Calculated properties

crystal, symmetry, method, remark, formation energy [eV per atom]
SrZn2Cl4F2, "C2/m, No. 12", MS0, doubtful: it includes the strain energy of another functional's geometry, -1.98
Al3AsSb2, "I-4m2, No. 119", PET-OMAD-S+D3(BJ) (machine-learned potential), -, -0.12